Computed values

[rev-vdW-DF2//r²SCAN+rVV10] TiN (100), bare, reaction Ru(dmbd)(CO)3 → Ru(dmbd)(CO)2* + CO* (Ru(dmbd)(CO)3 = tricarbonyl(2,3-dimethylbutadiene)ruthenium) at a full inhibitor layer of butanethiol (bound by BuSH → C4H9S* + ½ H2; 5.6 per nm²), less one molecule per cell,, 1.78 nm² surface unit cell (remark: not checked against measurements; a spectator ligand has slipped on or left its metal; from a constrained structure, not a true saddle; its electronic state is in doubt; other bonds change too; the inhibitors move aside, over an unknown barrier; the reference layer relaxed to a lower form): transition-state energy relative to the adsorbed state = 2.99 eV
[r²SCAN+rVV10] Cu(100) with 1.0 Br per nm² on its terrace, etch step *CuBr + *Br → CuBr2(g) (the Cu is an adatom, and takes Br from the terrace), 1.01 nm² cell (remark: not checked against measurements; a higher saddle may lie on the way): activation energy = 0.17 eV, E_TS − E_products(ads) = 0.08 eV
[r²SCAN+rVV10] Si(111), with one H on each top Si atom, etch step (*Si)GeHF2 + HF(g) → *SiH + GeHF3(g) (HF breaking the last Ge-Si back bond), 1.15 nm² cell (remark: this method missed its lab check on barriers): ΔE‡ relative to the adsorbed reactants = 1.81 eV, saddle-point energy relative to the separated-reactant asymptote = 1.43 eV, transition-state energy relative to the adsorbed products = 1.69 eV
[rev-vdW-DF2//r²SCAN+rVV10] otherwise H-terminated Si(110), reaction Si2H5* → SiH* + SiH4(g) (elimination from an adsorbed fragment; the group's SiH3 leaves with one of its own H atoms) at two bonded surface atoms (Ge-Si2H5 and Ge-H), surface cell area 1.25 nm² (remark: not checked against measurements; no saddle was found): activation energy = 1.81 eV
[ωB97M-V//r²SCAN+rVV10] bare hexagonal La2O3(0001), reaction MoO2Cl2 → MoO2Cl* + Cl* (dissociative adsorption), 1.20 nm² cell (remark: r2SCAN+rVV10 missed its lab check on barriers; a higher saddle may lie on the way; a lower path may exist; the saddle covers only a later part of the step): forward reaction barrier from the adsorbed state = 0.55 eV, ΔE_TS with reactants at infinite separation as reference = -1.97 eV, barrier for the reverse reaction = 1.12 eV, overall activation energy, largest rise from any state to a later one = 0.55 eV
[ωB97M-V//r²SCAN+rVV10] amorphous SiO2 with 4.1 OH per nm², reaction O-SiH2I* + H2O → O-SiH2(OH)* + HI (co-reactant's ligand exchange; following O-H* + SiH2I2 → O-SiH2I* + HI; the grafted Si is bonded to one O of the surface), 1.45 nm² cell (remark: r2SCAN+rVV10 missed its lab check on barriers; one patch of a glass that a learned potential made): forward reaction barrier from the adsorbed state = 0.71 eV, ΔE_TS with reactants at infinite separation as reference = 0.22 eV, barrier for the back reaction of the adsorbed products = 0.88 eV
[RPBE//r²SCAN+rVV10] fully strained Si₀.₇₅Ge₀.₂₅(001)-(2×1) on the Si lattice, H-covered, in-plane strain −1.0%, reaction H* + H* → H2(g) (recombinative desorption) at neighbouring atoms of two dimers in one row (Si-H and Ge-H), surface cell area 2.36 nm² (remark: r2SCAN+rVV10 missed its lab check on barriers; one random arrangement of the alloy): activation energy = 1.78 eV, barrier for the back reaction of the adsorbed products = -0.01 eV, overall kinetic barrier for reaction and desorption (largest cumulative climb between any state and a later one) = 1.79 eV
[RPBE//r²SCAN+rVV10] clean tungsten (110) surface, reaction HCOOH → CHO2* + H* (by C-H scission), 1.13 nm² surface unit cell (remark: r2SCAN+rVV10 missed its lab check on barriers): transition-state energy relative to the adsorbed state = 0.37 eV, ΔE‡ relative to the separated reactants = -0.38 eV
[rev-vdW-DF2//r²SCAN+rVV10] MgF₂(110) facet, ligand transfer F* + HCl → Cl* + HF, which hands Cl to a top Mg atom (originally bonded to 5 F), surface unit cell of 1.58 nm² (remark: r2SCAN+rVV10 missed its lab check on barriers; no saddle was found; the ligand ends on another atom): intrinsic barrier from the adsorbed state = 1.18 eV
[ωB97M-V//r²SCAN+rVV10] HfF₄(100) plus one HfF₄ unit, ligand transfer F* + AlCl(CH3)2 → Cl* + AlF(CH3)2, which hands Cl to the added Hf atom (originally bonded to 6 F), surface unit cell of 1.52 nm² (remark: r2SCAN+rVV10 missed its lab check on barriers; a barrierless path may exist; a higher saddle may lie on the way; a lower path may exist): intrinsic barrier from the adsorbed state = 0.31 eV, saddle-point energy relative to the separated reactants = -1.38 eV, E_TS − E_products(ads) = 0.53 eV, overall barrier height with desorption, max(E_j − E_i) for state j after state i = 1.94 eV
[r²SCAN+rVV10] disordered RuO₂ adlayer on Ru(0001) with surface OH coverage of 3.8 per nm² (model of native RuOx on Ru), reaction RuO4 → RuO3* + O*, 1.57 nm² surface unit cell (remark: this method missed its lab check on barriers; a structure isn't fully relaxed; includes a rearrangement of the surface; its electronic state is in doubt; one patch of a glass that a learned potential made): transition-state energy relative to the adsorbed state = 0.82 eV
[rev-vdW-DF2//r²SCAN+rVV10] clean ruthenium (0001) surface, reaction nPrCOOH → C4H7O2* + H* (by C-H scission; nPrCOOH = butanoic acid), 1.01 nm² surface unit cell (remark: r2SCAN+rVV10 missed its lab check on barriers): transition-state energy relative to the adsorbed state = 0.38 eV, ΔE‡ relative to the separated reactants = -0.66 eV
[r²SCAN+rVV10] clean molybdenum (110) surface, reaction Mo(NMe2)4 → C8H23MoN4* + H* (by C-H scission; Mo(NMe2)4 = tetrakis(dimethylamido)molybdenum) at a full inhibitor layer of aniline (bound by aniline → C6H6N* + ½ H2; 2.6 per nm²), less one molecule per cell,, 1.54 nm² surface unit cell (remark: not checked against measurements; its electronic state is in doubt): transition-state energy relative to the adsorbed state = 0.61 eV
[RPBE//r²SCAN+rVV10] pristine rutile TiO₂(110), etch step F2(g) → F (on 1 O) + F (on 1 Ti) (F2 breaking its F-F bond), surface unit cell of 1.15 nm² (remark: not checked against measurements; a barrierless path may exist; sensitive to the slab's thickness): intrinsic barrier from the adsorbed state = 0.10 eV, saddle-point energy relative to the separated reactants = 0.24 eV, reverse activation barrier, E_a,rev = 2.19 eV, overall energy barrier (largest energy rise from any state to any later state) = 0.24 eV
[r²SCAN+rVV10] GaN (101̄0) surface, NH₂:Ga = 1:1 and H:N = 1:1 in the top layer, NH₂ on Ga and H on N, reaction N-H* + SiMe3(NMe2) → N-SiMe3* + HNMe2 (first ligand exchange), surface cell area 0.99 nm² (remark: this method missed its lab check on barriers): forward reaction barrier from the adsorbed state = 1.79 eV, ΔE_TS with reactants at infinite separation as reference = 1.17 eV, barrier for the back reaction of the adsorbed products = 1.86 eV, overall kinetic barrier for reaction and desorption (largest cumulative climb between any state and a later one) = 1.79 eV
[rev-vdW-DF2//r²SCAN+rVV10] (0001) face of β-Si₃N₄ bearing 6.0 NH₂ and 6.0 NH per 100 Å², reaction N-SiH2(NEt2)* + NH2 → N-SiH(NEt2)* + NH3 (hydrogen abstraction by a radical; following N-H* + SiH2(NEt2)2 → N-SiH2(NEt2)* + HNEt2; the grafted Si is bonded to one NH of the surface), 1.50 nm² surface cell (remark: not checked against measurements): barrier height ΔE‡ referenced to the adsorbed reactant state = -0.07 eV, saddle-point energy relative to the reactant asymptote = -0.39 eV, transition-state energy relative to the adsorbed products = 0.94 eV, overall kinetic barrier (largest E_later − E_earlier over all pairs of states, counting desorption) = 0.33 eV
[HSE06-D3(BJ)//r²SCAN+rVV10] (0001)-oriented α-Al₂O₃ with a hydroxylated surface, 15.3 bridge-bonded OH per nm², reaction O-H* + SiMe3(NEt2) → O-SiMe3* + HNEt2 (first ligand exchange), surface cell area 1.37 nm² (remark: r2SCAN+rVV10 missed its lab check on barriers): forward reaction barrier from the adsorbed state = 2.16 eV, ΔE_TS with reactants at infinite separation as reference = 1.26 eV, barrier for the back reaction of the adsorbed products = 2.46 eV, overall kinetic barrier for reaction and desorption (largest cumulative climb between any state and a later one) = 2.16 eV
[ωB97M-V//r²SCAN+rVV10] F-terminated β-Ga₂O₃(010) (11.6 F/nm²), ligand transfer F* + AlCl3 → Cl* + AlFCl2, which hands Cl to a top Ga atom (originally bonded to 3 F and 2 O), surface unit cell of 1.37 nm² (remark: r2SCAN+rVV10 missed its lab check on barriers; a higher saddle may lie on the way; the surface is metastable, as it has a lower form): intrinsic barrier from the adsorbed state = 0.73 eV, saddle-point energy relative to the separated reactants = -1.74 eV, E_TS − E_products(ads) = 0.84 eV, overall barrier height with desorption, max(E_j − E_i) for state j after state i = 1.97 eV
[rev-vdW-DF2//r²SCAN+rVV10] amorphous WO₃ with 4.1 OH/nm² (model of the native oxide on W), reaction SiMe3(NMe2) → SiMe3* + NMe2* (SiMe3(NMe2) = (dimethylamino)trimethylsilane), 1.46 nm² surface unit cell (remark: r2SCAN+rVV10 missed its lab check on barriers; one patch of a glass that a learned potential made): transition-state energy relative to the adsorbed state = 0.85 eV, ΔE‡ relative to the separated reactants = 0.13 eV
[rev-vdW-DF2//r²SCAN+rVV10] amorphous HfO₂ with 6.7 OH/nm², reaction C4H9S* + H2O → BuSH + OH* at a full inhibitor layer of butanethiol (bound by BuSH + OH* → C4H9S* + H2O; 3.3 per nm²), 1.19 nm² surface unit cell (remark: r2SCAN+rVV10 missed its lab check on layers' densities and losses; from a constrained structure, not a true saddle; one patch of a glass that a learned potential made): transition-state energy relative to the adsorbed state = 0.80 eV, ΔE‡ relative to the separated reactants = 0.26 eV
[RPBE//r²SCAN+rVV10] clean cobalt (0001) surface, reaction Zr(NMe2)4 → Zr(NMe2)3* + NMe2* (Zr(NMe2)4 = tetrakis(dimethylamido)zirconium), 0.84 nm² surface unit cell (remark: r2SCAN+rVV10 missed its lab check on barriers; crowded by its periodic images): transition-state energy relative to the adsorbed state = 0.52 eV, ΔE‡ relative to the separated reactants = 1.27 eV
[r²SCAN+rVV10] adsorbate-free Nb(110), reaction MoCl5 → MoCl4* + Cl* (dissociative adsorption), surface cell area 1.23 nm² (remark: this method missed its lab check on barriers; no saddle was found; the barrier from the intact adsorbed state is unknown): activation energy from the start of the reaction path = 0.00 eV
[r²SCAN+rVV10] InN(0001) with adsorbed H, reaction Mg(C5H5)2(g) + H* → MgC5H5* + C5H6(g) (exchange with a surface group; the molecule's C atom bonds to the surface group's H atom, and the rest of the molecule stays on the surface) at a surface In atom, θ(H) = 3/4, in-plane cell area 1.30 nm² (remark: not checked against measurements): ΔE‡ (from an intermediate) = 1.27 eV, ΔE_TS with reactants at infinite separation as reference = 0.09 eV, reverse reaction barrier measured from an intermediate = 0.79 eV, overall kinetic barrier for reaction and desorption (largest cumulative climb between any state and a later one) = 1.27 eV
[rev-vdW-DF2//r²SCAN+rVV10] α-AlF₃(011̄2) at its sixfold-coordinated site, ligand transfer F* + Hhfac → hfac* + HF, which hands hfac to a top Al atom (originally bonded to 6 F), surface unit cell of 1.92 nm² (remark: r2SCAN+rVV10 missed its lab check on barriers): intrinsic barrier from the adsorbed state = 1.47 eV, saddle-point energy relative to the separated reactants = -0.04 eV, E_TS − E_products(ads) = 1.67 eV